gaseous Hf(NMe2)3(O2CH), name: tris(dimethylamido)(formato)hafnium; ωB97M-V//ωB97X-D3(BJ) (remark: the ion is at best metastable); carbon 2p content of the orbital containing the added electron in the relaxed negative ion: 51 %; oxygen 2p content of the orbital containing the added electron in the relaxed negative ion: 28 %; carbon 2s content of the orbital containing the added electron in the relaxed negative ion: 6 %; hafnium 5d content of the orbital containing the added electron in the relaxed negative ion: 5 %; excess-electron orbital weight outside the occupied free-atom shells (relaxed anion): 5 %; r.m.s. radius of the attached electron's orbital in the geometry-optimised anion: 1.6 Å